Simulation summary

| crystal | system | method | remark | shortest Al–O bond [Å] | longest Al-O bond distance [Å] |
|---|---|---|---|---|---|
| am-Al2O3 with a surface F concentration of 7.2 at./nm² | surface Al atom (bonded to 6 O; 5.5 Å below the adsorbate-free surface's top heavy atom) beside reacted XeF2 (split into Xe (with no bond to the surface) and 2 × F (on Al)), coverage 0.90 per nm² | r²SCAN+rVV10 | one small patch, and a learned potential made the glass; the surface is metastable, as it has a lower form; other products may be lower | 1.83 | 1.98 |